* BaCr2(P2O7)2 (P-1, no. 2): r2SCAN+U (remark: without scattering by spins) κL along a at 600 K (BTE, r2SCAN+U) 2.45 W/(m·K), b-axis κL at 600 K from the phonon BTE with r2SCAN+U 2.38 W/(m·K), κL along c at 600 K (r2SCAN+U, phonon BTE) 2.51 W/(m·K), maximum directional κL at 600 K from the r2SCAN+U phonon Boltzmann transport equation 2.58 W/(m·K), directionally averaged isotopically pure lattice thermal conductivity κ_lat at 600 K from the Boltzmann transport equation with r²SCAN+U 2.45 W/(m·K)
* Ca2CrNbO6 (P21/c, no. 14): r2SCAN+U (remark: without scattering by spins) κL along a at 600 K (BTE, r2SCAN+U) 3.82 W/(m·K), b-axis κL at 600 K from the phonon BTE with r2SCAN+U 3.55 W/(m·K), κL along c at 600 K (r2SCAN+U, phonon BTE) 3.85 W/(m·K), maximum directional κL at 600 K from the r2SCAN+U phonon Boltzmann transport equation 4.17 W/(m·K), directionally averaged isotopically pure lattice thermal conductivity κ_lat at 600 K from the Boltzmann transport equation with r²SCAN+U 3.83 W/(m·K)
* SrCaCrNbO6 (Pc): r2SCAN+U (remark: without scattering by spins) κL along a at 600 K (BTE, r2SCAN+U) 2.67 W/(m·K), b-axis κL at 600 K from the phonon BTE with r2SCAN+U 2.60 W/(m·K), κL along c at 600 K (r2SCAN+U, phonon BTE) 2.66 W/(m·K), maximum directional κL at 600 K from the r2SCAN+U phonon Boltzmann transport equation 2.68 W/(m·K), directionally averaged isotopically pure lattice thermal conductivity κ_lat at 600 K from the Boltzmann transport equation with r²SCAN+U 2.65 W/(m·K)
* CrVO4-type VPO4 (Cmcm, no. 63): r2SCAN+U (remark: without scattering by spins) κL along a at 600 K (BTE, r2SCAN+U) 11.91 W/(m·K), b-axis κL at 600 K from the phonon BTE with r2SCAN+U 9.09 W/(m·K), κL along c at 600 K (r2SCAN+U, phonon BTE) 8.54 W/(m·K), maximum directional κL at 600 K from the r2SCAN+U phonon Boltzmann transport equation 11.91 W/(m·K), directionally averaged isotopically pure lattice thermal conductivity κ_lat at 600 K from the Boltzmann transport equation with r²SCAN+U 9.85 W/(m·K)
* VP2O7 (C2/c, no. 15): r2SCAN+U (remark: without scattering by spins) κL along a at 600 K (BTE, r2SCAN+U) 3.68 W/(m·K), b-axis κL at 600 K from the phonon BTE with r2SCAN+U 3.63 W/(m·K), κL along c at 600 K (r2SCAN+U, phonon BTE) 3.91 W/(m·K), maximum directional κL at 600 K from the r2SCAN+U phonon Boltzmann transport equation 4.57 W/(m·K), directionally averaged isotopically pure lattice thermal conductivity κ_lat at 600 K from the Boltzmann transport equation with r²SCAN+U 3.93 W/(m·K)